First-principles data

Formula & Functional & Remark & Minimum energy thermochemically required for the reaction at 0 K [eV] \\
\hline
gas-phase DEA reaction SiF₂(NH₂)₂ + e⁻ → SiF(NH₂)₂ + F⁻ & r2SCAN-D4//ωB97X-D3(BJ) & not checked against measurements & 3.60 \\
gas-phase dissociative electron attachment e⁻ + LaCl2(OiPr) → LaCl2⁻ + OiPr & ωB97M-V//ωB97X-D3(BJ) & not checked against measurements & 3.83 \\